DFT results

rev-vdW-DF2 run on NaLiCl2 (P4/mmm) (remark: doubtful: the cell and its end members may not have kept one structure) finished: energy of mixing from NaCl and LiCl in the Fm-3m structure = 37.92 meV/atom